Q: What does DFT-PBEsol give for Ni substituting for Mn (site 2 of 3) in Mn4CrO8 (space group C2/m) (1 in 8) (remark: not the ground state)?
A: The substitution energy is 1.84 eV.

Q: What does DFT-PBEsol give for ZrCuIn (space group F-43m)?
A: The density of states within about 0.4 eV of the Fermi level is 0.296 states/eV per atom.

Task: estimate the hybrid DFT (HSE06) result for Ga7N2P2As3 (space group P1).
Answer: theoretical widest gap near the Fermi level 1.133 eV and theoretical gap between filled and empty levels 1.133 eV

Task: estimate the PET-OMAD-S (machine-learned potential) result for a (100)-oriented Nb₂WMo₆ surface (space group C2/m) (film thickness 12.1 Å).
Answer: surface energy 3.21 J/m²

Task: estimate the DFT (LDA) result for a (11-20)-oriented Ga₄BP₄Sb surface (space group R3m) (film thickness 5.7 Å) (remark: doubtful: it includes the strain energy of another functional's geometry).
Answer: surface energy 0.63 J/m²

Q: What does TASK give for the point defect Fe_V in L12 VRh₃ (1-in-8 replacement)?
A: The density of states within about 0.4 eV of the Fermi level is 0.690 states/eV per atom, the spin polarisation near the Fermi level is 6.72 %, the net spin moment of the cell is 4.913 μB and the largest spin moment on one atom is 3.569 μB.

Q: What does hybrid DFT (HSE06) give for a neutral Ti vacancy (next to 6 Al, 2 Cu and 4 Ti) in Ti6CuAl5 (space group Cmmm) (36-atom cell, from the pure elements) (remark: doubtful: it includes the strain energy of another functional's geometry)?
A: The formation energy is 2.13 eV.

Task: estimate the DFT (r2SCAN) result for Zr₂CoNiPd₂Ge₃ (space group Amm2).
Answer: mean distance from Ni to its 10 nearest neighbours 2.673 Å

Q: What does optB88-vdW give for Sn₂PtSe₆ (space group P-31m) (remark: without LO-TO splitting)?
A: The highest zone-center phonon is 222 cm⁻¹.

Task: estimate the r²SCAN+SOC result for the point defect Au_Ag (14-fold site) in Ag₄Zn₃ (space group P6/mmm) (x_Au = 6.25%) (remark: doubtful: the cells may differ in a second way, such as a distortion that only some of them made, so their differences needn't come from the stated change).
Answer: density of states within about 0.4 eV of the Fermi level 0.297 states/eV per atom

Task: estimate the r²SCAN+D3(BJ) result for the point defect V_Al× (site 2 of 4) in Ga₄Al₄Se₇S (space group P3m1) (48-site supercell) (remark: doubtful: the moment doesn't fit the electron count, so bands are partly filled on this k-mesh).
Answer: net spin moment of the cell 0.625 μB and largest spin moment on one atom 0.040 μB

Q: What does MACE-MPA-0 (machine-learned potential) give for CaPb2SnTe4 (space group P2/m)?
A: The volume is 34.4 Å³ per atom.

Task: estimate the DFT (r2SCAN) result for Li₂MgSnSe₄ (space group Pc).
Answer: electron effective mass 0.38 electron masses

Q: What does hybrid DFT (HSE06) give for a (11-20)-oriented HfTaB₄ surface (space group P6/mmm) (film thickness 9.3 Å)?
A: The theoretical band gap is 0.00 eV.

Q: What does hybrid DFT (HSE06) give for the point defect V_Sr× (site 2 of 2) in Sr₂NiCu (space group R3m) (28-site supercell)?
A: The density of states within about 0.4 eV of the Fermi level is 0.510 states/eV per atom.

Q: What does DFT-PBEsol give for the (110) surface of WMn2Ga (space group Fm-3m) (6.2 Å film)?
A: The magnetic moment is 0.67 μB per atom.